At the PBE0-D4//rev-vdW-DF2 level, the sublimation Ho(O2CtBu)3(s) → Ho(O2CtBu)3(g) (chain structure, space group P63/m, an ordered model of a disordered crystal) (remark: the same calculation in rev-vdW-DF2 missed its lab check on differences between like compounds; the volume may be wrong, to judge by measurements) shows a sublimation energy at 0 K without ZPE of 247.6 kJ mol⁻¹, a molar enthalpy of sublimation at T = 298 K of 241.3 kJ mol⁻¹ and a D4 vdW part of the vibrationless sublimation energy of 142.5 kJ mol⁻¹.
According to rev-vdW-DF2, BNH3F3(s) (molecular crystal of Pbca symmetry, primitive cell containing 8 formula units) (remark: this method missed its lab check on differences between like compounds; the molecule's bonding changes as it leaves the crystal; this functional's sublimation energies depend on the pseudopotentials) has a sublimation energy at 0 K without ZPE of 121.3 kJ mol⁻¹, a molar enthalpy of sublimation at T = 298 K of 115.2 kJ mol⁻¹, a cohesive energy of the crystal relative to unrelaxed molecules of 136.0 kJ mol⁻¹ and a conformational energy change from the in-crystal to the relaxed gas-phase geometry of -14.7 kJ mol⁻¹.